DFT results

When an In atom (bonded to 6 O; 3.95 Å from the defect) at an O vacancy (charge 0; the missing O was bonded to 1 In, 1 Ga and 2 Zn; nearest metals In at 1.7 Å, Ga at 1.7 Å, Zn at 2.4 Å, Zn at 2.8 Å and In at 3.6 Å) in a-InGaZnO<sub>4</sub> is calculated with r²SCAN (remark: not checked against measurements; a learned potential made the glass; with the core hole its sign may differ), the initial-state In 1s core-level binding energy shift relative to the In average in the defect-free film is -0.13 eV and the change in the atom's initial-state In 1s binding energy on introducing the defect is 0.06 eV.
We ran PBE0-D3(BJ)//ωB97X-D3(BJ) on the gas-phase dissociative ionization e⁻ + SeMeCl → SeCl + CH3⁺ + 2 e⁻ (remark: not checked against measurements) and found that its minimum energy thermochemically required for the reaction at 0 K is 12.57 eV.
When the gas-phase ion-pair formation e⁻ + GaMe(OiPr) → GaMe⁺ + OiPr⁻ + e⁻ is calculated with PBE0-D3(BJ)//ωB97X-D3(BJ) (remark: not checked against measurements), the minimum energy thermochemically required for the reaction at 0 K is 8.40 eV.
We ran PBE0-D3(BJ) on r2SCAN+rVV10 geometries on the reaction B-N + H2O → B-OH + H-N of one molecule with one B-N bond in amorphous SiBCN with 8% H (modelled as Si28B24N54C8H10) (at one 1.45 Å bond picked for a low transition state, with the attacked B bonded to 3 N, and the leaving N to 1 H and 2 B at angles of 104° and 118° to the bond) (remark: the glass is a bond-switching model; this glass's gap and easiest reactions may be those of defects) and found that its calculated zone-center band gap of the bare supercell before adding the molecule is 4.09 eV and its calculated HOMO–LUMO gap of the reactant-complex cell at Γ is 4.56 eV.
When one impact of a neutral 15 eV Ar atom on clean (110) surface of molybdenum (normal impact on a slab at 0 K, aimed 0.1 Å off center in the widest gap between top atoms, with top Mo atoms 1.56 and 1.72 Å off the incident axis, signed depth from the topmost host atom, negative outward) is calculated with r2SCAN molecular dynamics (remark: one trajectory, not a mean), the substrate kinetic energy E<sub>k</sub> at 49.9 fs is 4.58 eV, the substrate kinetic energy E<sub>k</sub> at 77.5 fs is 5.26 eV, the substrate kinetic energy E<sub>k</sub> at 96.1 fs is 4.23 eV, the substrate kinetic energy E<sub>k</sub> at 113.1 fs is 3.72 eV, the substrate kinetic energy E<sub>k</sub> at 129.8 fs is 2.72 eV and the substrate kinetic energy E<sub>k</sub> at 146.4 fs is 2.66 eV.
We ran transition-state theory on rev-vdW-DF2//r2SCAN+rVV10 on the reaction [C4H9S]* + Mo(cht)(CO)3 → [C4H9S]Mo(cht)(CO)2* + CO (Mo(cht)(CO)3 = tricarbonyl(cycloheptatriene)molybdenum) at a full inhibitor layer of butanethiol (bound by BuSH → C4H9S* + ½ H2; 5.6 per nm²) on clean TiN(100) (cell footprint 1.78 nm², gas pressure set to 10 Pa) (remark: not checked against measurements; from a constrained structure, not a true saddle; its electronic state is in doubt; the reference layer relaxed to a lower form; with estimated vibrations) and found that its activation energy of the reaction from the adsorbed state, from the local Arrhenius slope at 250 °C is 5.57 eV and its log10 of the surface reaction rate constant relative to the adsorbed state, k in s⁻¹, T = 250 °C is -42.8.
We ran r²SCAN on silicon (Fd-3m) (under uniaxial tension along [221], all other stress components relaxed) and found that its transverse strain along [1-10] at 15% tensile strain is -0.9 %, its transverse strain along [1-10] at 17.5% tensile strain is -1.0 %, its transverse strain along [1-10] at 20% tensile strain is -0.9 %, its transverse strain along [1-10] at 22.5% tensile strain is -1.0 %, its transverse strain along [1-10] at 25% tensile strain is -0.9 % and its transverse strain along [1-10] at 27.5% tensile strain is -0.6 %.
We ran r²SCAN on an O atom (bonded to 3 In and 1 Zn at 2.01 to 2.23 Å) in amorphous In-Ga-Zn-O (In:Ga:Zn = 2:1:1) (sample 7, generated by quenching, no defect introduced) (remark: such values missed their lab check; a learned potential made the glass) and found that its ¹⁷O quadrupole coupling constant (C_Q) is -1.77 MHz and its electric-field-gradient (EFG) asymmetry η is 0.76.